Computed values

| formula | space group | method | remark | ΔEf [eV per atom] | measured |
|---|---|---|---|---|---|
| perovskite RbCuF3 | I4/mcm, tetragonal | r²SCAN | - | -2.3 | - |
| ordered MgAl0.5Ga1.5O4 | R-3m, rhombohedral | HSE06 | - | -2.5 | - |
| CdSrCa3O5 | Cm | SevenNet-l3i5 (machine-learned potential) | - | -2.5 | - |
| SrCaCoMoO6 | I-4, tetragonal | r²SCAN | - | -2.5 | - |
| VNi3 | Pmmn, orthorhombic | PET-OMat-S (machine-learned potential) | - | -0.2 | - |
| NiRhF6 | P312 | PBEsol | - | -1.6 | - |
| Sc2InS | R3m, rhombohedral | rev-vdW-DF2 | doubtful: it includes the strain energy of another functional's geometry | -1.2 | - |
| VRe2O8 | P-3m1, trigonal | r²SCAN | doubtful: it includes the strain energy of another functional's geometry | -1.9 | - |
| YScAgZn | F-43m, cubic | PET-OMAD-S (machine-learned potential) | - | -0.3 | - |
| La2AlSi | P2_1/m, monoclinic | r²SCAN | - | -0.7 | - |
| Ba2CdSb2 | Cmc2_1, orthorhombic | r²SCAN | - | -1.1 | - |
| CrOCl | Pmmn, orthorhombic | r²SCAN | doubtful: it includes the strain energy of another functional's geometry | -2.0 | formation enthalpy = -139 kcal/mol |